Simulation summary

## Mn2PtPd5 intermetallic (#123)
DFT-PBEsol results
formation energy: -0.21 eV atom⁻¹